DFT results

| Crystal | Case | Functional | Remark | Result |
|---|---|---|---|---|
| MoO$_{2}$Br(ads) → MoO$_{2}$(ads) + Br(ads) on the Mo(111) surface | - | rev-vdW-DF2 | this method puts whole depositions too far uphill | reaction energy for separately adsorbed reactants and products -0.20 eV |
| bare Ru(0001) slab | reaction CoCp(CO)2 → Co(C5H5)(CO)* + CO* (CoCp(CO)2 = dicarbonyl(cyclopentadienyl)cobalt) at a full inhibitor layer of acetylacetone (enol) (bound by Hacac → C5H7O2* + ½ H2; 2.5 per nm²), less one molecule per cell,, 1.57 nm² cell | optB88-vdW//r2SCAN+rVV10 | not checked against measurements; its electronic state is in doubt | adsorbed-product state energy with respect to the isolated reactants -2.41 eV |
| bare W(110) slab | reaction MoCl5 → MoCl4* + Cl* at a full inhibitor layer of pentanenitrile (bound by BuCN → C5H8N* + ½ H2; 2.7 per nm²), less one molecule per cell,, 1.48 nm² cell | r2SCAN+rVV10 | not checked against measurements; other bonds change too | adsorbed-product state energy with respect to the isolated reactants -6.18 eV |
| the reaction Mo(N(CH3)2)(NH)* → Mo(N(CH3)2)N* + H* on Mo/N-terminated β-Mo2N(001) | - | RPBE//rev-vdW-DF2 | this method puts whole depositions too far uphill | reaction energy for separately adsorbed reactants and products 0.18 eV |
| the reaction SiCl3I* → SiCl3* + I* on Si-terminated MnP-type RhSi(011) (axes b < a < c) | - | r2SCAN+rVV10//rev-vdW-DF2 | not checked against measurements | reaction energy for separately adsorbed reactants and products -1.44 eV |
| clean TiN(100) | reaction MoO2Cl2 → MoO2Cl2* (between the inhibitors) at a full inhibitor layer of acetylacetone (enol) (bound by Hacac → C5H7O2* + ½ H2; 3.4 per nm²), less one molecule per cell,, 1.78 nm² cell | r2SCAN+rVV10 | not checked against measurements | adsorbed-product state energy with respect to the isolated reactants -4.34 eV |
| reaction Ir(acac)* → Ir* + acac* on Ir(211) | acac: acetylacetonate | r2SCAN+rVV10//rev-vdW-DF2 | this method puts whole depositions too far uphill | reaction energy for separately adsorbed reactants and products -0.11 eV |
| amorphous Ta$_{2}$O$_{5}$ film surface with an areal OH density of 4.7/nm² | reaction [C2H3O2]H* + Ru(EtCp)2 → [C2H3O2]Ru(EtCp)* + EtCpH (Ru(EtCp)2 = bis(ethylcyclopentadienyl)ruthenium) at a full inhibitor layer of acetic acid (bound by AcOH + OH* → C2H3O2* + H2O; 3.9 per nm²), less one molecule per cell,, 1.27 nm² cell | rev-vdW-DF2//r2SCAN+rVV10 | not checked against measurements; one patch of a glass that a learned potential made; the slab has a lower form | adsorbed-product state energy with respect to the isolated reactants -0.11 eV; net reaction energy with reactants and products at infinite separation 0.93 eV |
| amorphous WO$_{3}$ with an OH density of 4.1 nm⁻², as a model of native W oxide | reaction O-H* + Ru(EtCp)2 → O-Ru(EtCp)* + EtCpH (Ru(EtCp)2 = bis(ethylcyclopentadienyl)ruthenium) at a full inhibitor layer of (dimethylamino)trimethylsilane (bound by SiMe3(NMe2) + H* → SiC3H9* + C2H7N; 2.7 per nm²), less one molecule per cell,, 1.46 nm² cell | r2SCAN+rVV10 | not checked against measurements; one patch of a glass that a learned potential made | adsorbed-product state energy with respect to the isolated reactants 1.71 eV; net reaction energy with reactants and products at infinite separation 1.67 eV |
| the reaction Rh(CH2CHCH2)2(CH2CHCH)* → Rh(CH2CHCH2)2* + CH2CHCH* on Rh(211) | - | optB88-vdW//rev-vdW-DF2 | this method puts whole depositions too far uphill | reaction energy for separately adsorbed reactants and products -0.53 eV |
| reaction CH3Cl* → CH3* + Cl* on Si-terminated ZrSi2(021) (axes c < a < b) | - | RPBE//rev-vdW-DF2 | not checked against measurements | reaction energy for separately adsorbed reactants and products -2.18 eV |
| amorphous TiO$_{2}$ film surface with an areal OH density of 4.1/nm² | reaction [C6H6N]* + MoCl5 → Cl* + [C6H6N]MoCl4 at a full inhibitor layer of aniline (bound by aniline + OH* → C6H6N* + H2O; 2.7 per nm²), 1.46 nm² cell | rev-vdW-DF2//r2SCAN+rVV10 | not checked against measurements; in the adsorbed product the ligand only bridges to the surface; one patch of a glass that a learned potential made | adsorbed-product state energy with respect to the isolated reactants -1.31 eV |
| hydrogenated amorphous silicon nitride (SiN:H) with 20% H (modelled as Si44N62H26) | reaction Si-N + NH3 → Si-NH2 + H-N of one molecule with one Si-N bond, at one 1.72 Å bond picked as typical, with the attacked Si bonded to 4 N, and the leaving N to 3 Si at angles of 123° and 147° to the bond | r2SCAN+rVV10 | this method missed its lab check on reaction energies; the glass is a bond-switching model; other bonds change too; the attacked bond doesn't fully break | ΔE$_{rxn}$ (vs. free molecule + empty glass, negative = favourable) 2.93 eV |
| silicon-rich hydrogenated amorphous silicon nitride (SiN:H) with 13% H (modelled as Si52N56H16) | reaction Si-H + HF → Si-F + H2 of one molecule with one Si-H bond, lowest found in a search over such bonds | rev-vdW-DF2 on r2SCAN+rVV10 geometries | the same calculation in r2SCAN+rVV10 missed its lab check on reaction energies; the glass is a bond-switching model | reaction energy (relative to the gas-phase molecule and pristine glass, by-product in the gas phase, negative if exothermic) -1.49 eV |
| amorphous Al2O3 | reaction Al-O + CH3OH → Al-OCH3 + H-O of one molecule with one Al-O bond, at one 2.08 Å bond picked for a low transition state, with the attacked Al bonded to 5 O, and the leaving O to 3 Al at angles of 88° and 125° to the bond | r2SCAN on r2SCAN+rVV10 geometries | the same calculation in r2SCAN+rVV10 missed its lab check on reaction energies; a learned potential made the glass; other bonds change too; the search is unsure in glasses with a metal; the attacked bond doesn't fully break | ΔE$_{rxn}$ (vs. free molecule + empty glass, negative = favourable) 1.07 eV |
| reaction I2* → 2 I* on Si-terminated NiSi$_{2}$(111) | - | rev-vdW-DF2 | not checked against measurements | reaction energy for separately adsorbed reactants and products -1.84 eV |
| H$_{2}$O* → OH* + H* on Al/Co-terminated CoAl(110) | - | r2SCAN+rVV10//rev-vdW-DF2 | not checked against measurements; the slab's lower magnetic state isn't used | reaction energy for separately adsorbed reactants and products -1.45 eV |
| the reaction CH3NH* → CH3* + NH* on Al/Ni-terminated NiAl(110) | - | rev-vdW-DF2 | not checked against measurements | reaction energy for separately adsorbed reactants and products -0.03 eV |
| the reaction MoF3* → MoF2* + F* on Si-terminated tetragonal MoSi2(112) | - | RPBE//rev-vdW-DF2 | this method puts whole depositions too far uphill; the surface itself rearranges | reaction energy for separately adsorbed reactants and products -0.39 eV |
| reaction Ir(cyclo[CCHCHCHCH])(CO)2* → Ir(CO)2* + cyclo[CCHCHCHCH]* on Si-terminated IrSi(011) (axes b < a < c) | - | r2SCAN+rVV10//rev-vdW-DF2 | this method puts whole depositions too far uphill | reaction energy for separately adsorbed reactants and products -0.32 eV |
| the reaction Al(CH3)3F* + TiF3* → Al(CH3)2F* + Ti(CH3)F3* on Al-terminated Al3Ti(110) | - | RPBE//rev-vdW-DF2 | this method puts whole depositions too far uphill | reaction energy for separately adsorbed reactants and products -0.64 eV |
| CHOH* → COH* + H* on Al/Rh-terminated RhAl(110) | - | rev-vdW-DF2 | not checked against measurements | reaction energy for separately adsorbed reactants and products -0.24 eV |
| the reaction CH3C(CH3)N* → CH3C(CH2)N* + H* on N-terminated ε-TaN(10-11) | - | optB88-vdW//rev-vdW-DF2 | not checked against measurements | reaction energy for separately adsorbed reactants and products -1.04 eV |
| CHC(C)OH(ads) → CHC(C)O(ads) + H(ads) on the Cu(111) surface | - | RPBE//rev-vdW-DF2 | not checked against measurements | reaction energy for separately adsorbed reactants and products 0.68 eV |
| the reaction Al(CH3)I* → AlI* + CH3* on Al-terminated θ-CuAl2(001) | - | r2SCAN+rVV10//rev-vdW-DF2 | this method puts whole depositions too far uphill | reaction energy for separately adsorbed reactants and products 0.33 eV |
| dried amorphous SiO2, with strained, exposed Si and 1.4 free OH per nm² | reaction Mo(CO)6 → MoC6O6* (in which the surface's Si-O bond parts), 1.45 nm² cell | r2SCAN+rVV10 | not checked against measurements; one patch of a glass that a learned potential made; the slab has a lower form | adsorbed-product state energy with respect to the isolated reactants -0.35 eV |
| NH$_{2}$/NH-terminated amorphous Si$_{3}$N$_{4}$ (4.3 NH$_{2}$/nm², 4.3 NH/nm²) | reaction [C2H3O2]* + Hf(MeCp)2Me(OMe) → Me* + [C2H3O2]Hf(MeCp)2(OMe) (Hf(MeCp)2Me(OMe) = methoxo(methyl)bis(methylcyclopentadienyl)hafnium) at a full inhibitor layer of acetic acid (bound by AcOH + NH2* → C2H3O2* + NH3; 4.3 per nm²), less one molecule per cell,, 1.16 nm² cell | optB88-vdW//r2SCAN+rVV10 | not checked against measurements; its edge-sharing tetrahedra may be unusually reactive; one patch of a glass that a learned potential made; the slab has a lower form | adsorbed-product state energy with respect to the isolated reactants -1.72 eV; net reaction energy with reactants and products at infinite separation -0.66 eV |
| SiCl$_{3}$I_ad → SiCl$_{2}$I_ad + Cl_ad on TiSi$_{2}$(021) (C49 phase, Si termination, axes b > c > a) | - | optB88-vdW//rev-vdW-DF2 | not checked against measurements; the surface itself rearranges; a bond is so stretched that an adsorbate may be little more than its pieces | reaction energy for separately adsorbed reactants and products -1.22 eV |
| otherwise H-covered Si0.5Ge0.5(001)-2×1, strained to the lattice of Si (−2.0%) | reaction Cl* + H* → HCl(g) (recombinative desorption) at the two atoms of one dimer (Si-Cl and Ge-H), 2.36 nm² cell | HSE06-D3(BJ)//r2SCAN+rVV10 with a ωB97M-V cluster correction | not checked against measurements; one random arrangement of the alloy | energy of reaction to the separated products 2.68 eV |
| decomposition of adsorbed SiHN(C(CH$_{3}$)(NCH(CH$_{3}$)$_{2}$))(CH(CH$_{3}$)$_{2}$) to adsorbed N,N'-diisopropylacetamidinate and adsorbed SiH on the silicon-terminated (111) surface of CoSi$_{2}$ | iPr-amd: N,N'-diisopropylacetamidinate | RPBE//rev-vdW-DF2 | not checked against measurements | reaction energy for separately adsorbed reactants and products 0.10 eV |
| reaction Ti(N(CH3)2)Cl* → Ti(N(CH3)2)* + Cl* on Al-terminated γ-TiAl(110) | - | r2SCAN+rVV10//rev-vdW-DF2 | this method puts whole depositions too far uphill; the energy of spin polarization is rev-vdW-DF2's; the slab's lower magnetic state isn't used | reaction energy for separately adsorbed reactants and products 1.08 eV |
| hydrogenated amorphous SiCN with 39 atomic percent hydrogen (simulated as Si$_{36}$N$_{22}$C$_{28}$H$_{54}$) | reaction Si-C + H2S → Si-SH + H-C of one molecule with one Si-C bond, at one 1.89 Å bond picked for a low transition state and for a low product, with the attacked Si bonded to 1 H, 1 N and 2 C, and the leaving C to 1 H and 3 Si at angles of 90°, 110° and 146° to the bond | r2SCAN on r2SCAN+rVV10 geometries | the same calculation in r2SCAN+rVV10 missed its lab check on reaction energies; the glass is a bond-switching model | ΔE$_{rxn}$ (vs. free molecule + empty glass, negative = favourable) -1.42 eV |